First-principles data

r²SCAN predicts that the (100) face of tetragonal Zr₂Si (dizirconium silicide) (No. 139) (5.8 Å slab) has an average nearest-neighbor distance of 2.770 Å, a height difference between the highest and lowest nuclei in the film of 4.633 Å and a shortest nearest-neighbor distance of 2.680 Å.

r2SCAN+SOC gives a gold dopant on an iridium site (site 2 of 5) in tetragonal Hf₃VIr₁₂ (No. 123) (1 out of 24) (remark: doubtful: it includes the strain energy of another functional's geometry) a substitution energy of 1.22 eV.

HISS gives the (11-20) surface of SnGe4S2Se3 (R3m) (7.8 Å film) (remark: doubtful: the cells may differ in a second way, such as a distortion that only some of them made, so their differences needn't come from the stated change) a computed Eg (direct) of 1.539 eV.

r²SCAN predicts that tetragonal Nb₂Pt (101) (No. 140) (12.0 Å slab) has a density of states within about 0.2 eV of the Fermi energy of 0.989 states/eV per atom.

OFR2 predicts that a neutral aluminum-on-magnesium antisite (next to 4 Al, 9 Mg and 1 Sr) in monoclinic SrMg₇Al₅ (No. 8) (26-atom supercell, referenced to the pure elements) (remark: doubtful: it includes the strain energy of another functional's geometry) has a formation energy E_f of 0.19 eV.

r²SCAN predicts that tetragonal Fe₂NiAs (100) (No. 139) (5.2 Å slab) has an electron work function of 4.40 eV.

HSE06 gives orthorhombic RbHg₂InTe₄ (010) (No. 23) (13.2 Å slab) a conduction band minimum below the vacuum level of 3.59 eV.

r²SCAN predicts that an indium dopant on a silver site in orthorhombic AgCu₇ (No. 65) (1 out of 4) has an a of 5.195 Å, a b of 10.39 Å, a cell parameter along the c axis of 3.649 Å, a ⟨dNN⟩ (dopant site, 12-fold coordination) of 2.653 Å and a relative change in volume per atom of 0.904 %.

r²SCAN gives orthorhombic In₂PAs (100) (No. 29) (10.9 Å slab) a surface energy σ of 0.54 J/m^2.

HSE06 predicts that a bismuth dopant on an arsenic site in tetragonal Rh₂Ni₂AsP (No. 99) (1 out of 4) (remark: doubtful: it includes the strain energy of another functional's geometry) has a substitution energy of 2.24 eV.

r²SCAN predicts that the (11-20) surface of La2CoRhO6 (R-3) (8.4 Å film) has an electron work function of 5.07 eV.

r²SCAN predicts that orthorhombic BaSrNi₂Pb₆ (No. 38) has a density of states within about 0.4 eV of the Fermi energy of 0.431 states/eV per atom.

HSE06 predicts that a (100) slab of CaZn₂AlSi (thickness ≈ 12 Å, indexed as {100} in the underlying tetragonal cell, Ba substituted for the outermost Ca) has an electron work function of 3.29 eV.

PBEsol predicts that cubic TaMnFeSn (No. 216) has a VRH shear modulus G of 124.1 GPa, a VRH Young's modulus of 315.6 GPa, a c11 of 395.6 GPa, a c12 of 147.0 GPa and a c44 of 124.0 GPa.

r²SCAN predicts that a neutral lead-on-cadmium antisite (next to 2 Se and 2 Te) in orthorhombic PbCd₃Se₃Te (No. 25) (32-atom supercell, referenced to the pure elements) has a formation energy E_f of 0.93 eV.

r²SCAN predicts that the (100) surface of AlSnS2 (I4/mcm) (3.9 Å film) (remark: doubtful) has a density of states within about 0.2 eV of the Fermi energy of 0.381 states/eV per atom.

PBEsol predicts that tetragonal Ba₄Ru₄As₃PF₄ (No. 107) has an E_form of -1.91 eV/atom.

r²SCAN gives a neutral tellurium-on-sulfur antisite (site 2 of 5) in trigonal ZrMo₃S₅Te₃ (No. 156) (36-atom supercell, referenced to the pure elements) (remark: doubtful: it includes the strain energy of another functional's geometry) a formation energy E_f of 0.82 eV.

r2SCAN+SOC gives hexagonal Nb₄B₂SnAs (112̄0) (No. 187) (8.3 Å slab) a computed bandgap of 0.00 eV.

PET-OMAD-S (machine-learned potential) gives a phosphorus dopant on a sulfur site in tetragonal CdZnSSe (No. 115) (1 out of 8) a substitution energy of 1.92 eV.

PBEsol gives tetragonal La₅Ag₄Sn (101) (No. 123) (14.6 Å slab) a surface energy σ of 1.01 J/m^2.

r2SCAN+rVV10 gives rhombohedral La₂CoCuO₆ (112̄0) (No. 148) (8.2 Å slab) (remark: doubtful) a conduction band minimum below the vacuum level of 5.25 eV.

PBEsol gives tetragonal YAlSi (No. 109) an E_form of -0.65 eV/atom.

PBEsol+U gives rhombohedral PdNiF₆ (No. 148) a computed bandgap of 1.67 eV.